{"formula": "ordered Ba0.8Ca0.2Te", "sg": "No. 166", "case": "keeping the Ba4SrTe5 lattice", "xc": "DFT (r2SCAN)", "⟨dNN⟩ [Å]": 3.477, "average distance from the Ca site to its 6 nearest neighbors [Å]": 3.332}